Formula & Space group & System & Method & Remark & Result \\
\hline
Y3Se2 & R-3m, #166 & - & MS1 & - & density of states within about 0.2 eV of the Fermi level 0.780 states/eV per atom \\
LiScBaTe3 & P2_1/m, #11 & - & r2SCAN0 & - & calculated band gap 2.17 eV \\
Si3Bi4 & P-43m & - & GGA-PBEsol & - & volume 30.5 Å³/atom \\
Zn4Rh3Ru3Cr2 & Pmmm, #47 & - & PBEsol+DMFT & - & largest lasting moment of a d shell in the paramagnet 0.991 μB; largest instantaneous moment of a d shell 2.262 μB; mass enhancement of the quasiparticles 1.574 \\
AuRuTi4 & P4/mmm, #123 & - & SCAN & - & density of states within about 0.2 eV of the Fermi level 0.614 states/eV per atom \\
TlMoOCl4 & C2, #5 & uniaxially strained by +3% along [001], zero transverse strain & r2SCAN+rVV10 & - & mean distance to the nearest neighbour 2.297 Å; shortest distance from O to its first shell of neighbours 1.695 Å; longest distance from O to its first shell of neighbours 1.695 Å \\
ordered ZrSnS2.5Se1.5 & P3m1, #156 & - & r²SCAN & doubtful: it includes the strain energy of another functional's geometry & formation energy -1.09 eV/atom \\
Ca2SrBaAs2O & I4mm, #107 & - & GGA-PBEsol & - & formation energy -1.77 eV/atom \\